We ran PBEsol on Si(001) + 1 Cl + 1 P + 4 H (structure 028278) and found that its energy from the start is -2.79 eV.